First-principles data

In experiments on RuSe2 (Pa-3), a = 5.93 Å (C2 (pyrite type), diffraction). Within r²SCAN, pyrite-type RuSe<sub>2</sub> is found to have a length of lattice vector a of 5.971 Å.
The (11-20) surface of La2Pd2SiAs (space group P-6m2) (6.4 Å film) was studied in r²SCAN+SOC (remark: doubtful: it includes the strain energy of another functional's geometry), where its surface energy equals 1.31 J m-2.